Computed values

At the r2SCAN+rVV10 level, Nd2NI3 (C2/m) shows a nearest neighbours (Nd–N) of 2.33 Å and a nearest neighbours (Nd–I) of 3.19 Å. According to r2SCAN, HfTiPd4 (C2/m) has a calculated band gap with spin-orbit coupling of 0.00 eV. At the r2SCAN level, Ca3Ga9Ge2 (No. 71) shows an electrons per atom (filled shells, Ge 4p) of 2.7 and a band centre from the Fermi level (filled shells, Ge 4p) of -3.61 eV. According to r2SCAN, Pr5Ru2O12 (No. 12) has a mean field temperature without 4f moments of 600 K, a Curie Weiss temperature without 4f moments of 413 K, a magnon bandwidth of 229 meV and a fastest magnon speed of 17 km/s. At the HSE06 level, K3Tb2DyO6 (C2/m) (remark: 4f levels left out) shows a calculated least direct gap of 5.62 eV. According to r2SCAN, Tl3MoO3F3 (No. 146) has an electron density of states mass of 8.4 m_e, an effective density of conduction states at 300 K of 6.1e+20 per cm³, a distance to the next conduction band of 0.06 eV, a hole mass of 3.1 m_e, a hole density of states mass of 3.4 m_e and an effective density of valence states at 300 K of 1.6e+20 per cm³. At the r2SCAN+rVV10 level, Y8GeBi3Te4 (R-3m) shows a reflectance (450 nm) of 33 %, a reflectance (550 nm) of 36 %, a reflectance (633 nm) of 34 % and a reflectance (650 nm) of 33 %. At the r2SCAN+rVV10 level, NaLiY2Cl8 (No. 65) shows a volume of 25.9 Å³ per atom. According to r2SCAN, TaMo15 (No. 221) has a volume of 15.8 Å³ per atom. At the r2SCAN+rVV10 shifted to the HSE06 gap level, KMgBr2Cl (No. 11) shows a refractive index at 589 nm (at 4° from a) of 1.73, a refractive index at 589 nm (nearly perpendicular to the ab plane) of 1.75 and a refractive index at 589 nm (along b) of 1.76. According to r2SCAN+rVV10, K2CuAsCl6 (No. 5) has a distance to the next valence band of 0.53 eV. According to r2SCAN, Zr2GeTe (No. 160) has a shear modulus of 59.0 GPa, a Young's modulus of 148 GPa, a Poisson ratio of 0.26, a density of 7.01 g/cm³, a hydrostatic bulk modulus of 102 GPa and a universal anisotropy index of 0.91. At the r2SCAN level, ZnGa8 (No. 139) shows an interband ε2 (0.5 eV) of 128, an interband ε2 (0.75 eV) of 49, an interband ε2 (1 eV) of 24, an interband ε2 (1.25 eV) of 16, an interband ε2 (1.5 eV) of 13 and an interband ε2 (2 eV) of 13. According to r2SCAN, La2Rh4PdSb3 (No. 115) has a states at Fermi level with spin-orbit coupling of 0.55 per eV per atom. According to r2SCAN, RhPt3In2 (No. 26) has a mean Bader basin volume (Rh) of 16.3 Å³, a mean Bader basin volume (Pt) of 18.3 Å³ and a mean Bader basin volume (In) of 13.7 Å³. At the r2SCAN level, NiGa5 (No. 140) shows a formation energy of -0.15 eV per atom.